a C dangling bond (backed by three Si) near the interface of SiO2 on the polar faces of 4H-SiC, 0.8 Å into the 4H-SiC from interface 2, the C face, (000-1), of 4H-SiC against SiO2, total charge 0, reaction: C• + H2 → C-H + H by HSE06 (remark: one path at one site in one model; the H2 is bound to the site; the released atom ends up bonded, not free; this method missed its lab check) -> reaction energy, ΔE -0.98 eV
regular Si-N bond near the interface of Si3N4 on the polar faces of GaN, 1.1 Å into the amorphous Si3N4 from interface 2, the N face, (000-1), of GaN against Si3N4, total charge 0, reaction: Si-N + H2O → Si-OH + H-N by r²SCAN (remark: one path at one site in one model; the bonds that change differ from those named; an end point may not be fully relaxed; may include a change elsewhere in the stack; the path dips below its end; not checked against measurements) -> reaction energy, ΔE -0.08 eV
O vacancy in the vicinity of the a-SiO₂/a-Al₂O₃ interface, 0.5 Å into the amorphous SiO2 from interface 1, total charge +1, reaction: H in the O vacancy → the vacancy + H on a nearby anion by r²SCAN (remark: one path at one site in one model; the products have a lower arrangement; not checked against measurements) -> reaction energy, ΔE 1.52 eV
an N dangling bond (backed by three Ga) near the interface of Al2SiO5 on GaN(0001), 1.1 Å into the GaN from interface 2, the N face, (000-1), of GaN against Al2SiO5, total charge 0, reaction: among the atoms of N• + H2, a step that breaks N-H and forms N-H by LC-ωPBE (remark: one path at one site in one model; the dangling bond's spin starts on another atom; not checked against measurements) -> reaction energy, ΔE 0.00 eV
regular As-As bond near the Al₂O₃/As-terminated In₀.₅Ga₀.₅As(001) interface, 1.2 Å into the In0.5Ga0.5As from interface 1, the upper As-terminated (001) face of In0.5Ga0.5As against Al2O3, total charge 0, reaction: among the atoms of As-As + H2, a step that breaks As-As and H-H and forms As-H and As-H by r²SCAN (remark: one path at one site in one model; not checked against measurements) -> reaction energy, ΔE 0.33 eV
•N≡Ga3 center near the SiO₂ interface with polar GaN surfaces, 0.8 Å into the GaN from interface 2, the N face, (000-1), of GaN against SiO2, total charge 0, reaction: N• + H2 → N-H + H by r²SCAN+rVV10 (remark: one path at one site in one model; not checked against measurements) -> reaction energy, ΔE -0.35 eV
O vacancy in the vicinity of the a-InGa₃Zn₂O₈/a-Al₂O₃ interface, 1.9 Å into the amorphous Al2O3 from interface 2, total charge +1, reaction: H in the O vacancy → the vacancy + H on a nearby anion by HSE06 (remark: one path at one site in one model; not checked against measurements) -> reaction energy, ΔE 1.81 eV
germanium dangling bond back-bonded to three germanium atoms near the interface of HfO₂ with Ge(001), 0.7 Å into the Ge from interface 2, the lower (001) face of Ge against HfO2, total charge 0, reaction: Ge• + H2 → Ge-H + H by LC-ωPBE (remark: one path at one site in one model; the released atom ends up bonded, not free; an end point may not be fully relaxed; may include a change elsewhere in the stack; the path dips below its start; not checked against measurements) -> reaction energy, ΔE 0.08 eV
regular Si–Si bond near the Si(001)/SiO₂ interface, 0.2 Å into the amorphous SiO2 from interface 2, total charge 0, reaction: Si-Si + HCl → Si-Cl + H-Si by HISS (remark: one path at one site in one model; an end point may not be fully relaxed; the path dips below its end; not checked against measurements) -> reaction energy, ΔE 1.89 eV
a regular Si-O bond near the interface of orthorhombic Hf0.5Zr0.5O2(100) on amorphous SiO2, 0.6 Å into the amorphous SiO2 from interface 1, total charge 0, reaction: among the atoms of Si-O + H2O, a step that breaks Hf-O, Hf-O and O-H and forms Hf-O and O-H by HISS (remark: one path at one site in one model; not checked against measurements) -> reaction energy, ΔE 1.53 eV
a regular O atom near the interface of amorphous Al2O3 on bixbyite In2O3(001), 5.2 Å into the amorphous Al2O3 from interface 1, total charge +1, reaction: among the atoms of O-H, a step that breaks Al-O, Al-O and O-H and forms In-O, Al-O, Al-O, Al-O and O-H by HSE06 (remark: one path at one site in one model; not checked against measurements) -> reaction energy, ΔE -0.58 eV
regular Al-O bonding site near the all-amorphous interface of ZrO₂ on Al₂O₃, 1.0 Å into the amorphous Al2O3 from interface 1, total charge 0, reaction: among the atoms of Al-O + HF, a step that breaks Zr-F, Zr-F, O-Al, O-H and Al-O and forms O-H, Al-F and Al-F by HSE06 (remark: one path at one site in one model; an end point may not be fully relaxed; not checked against measurements) -> reaction energy, ΔE -0.23 eV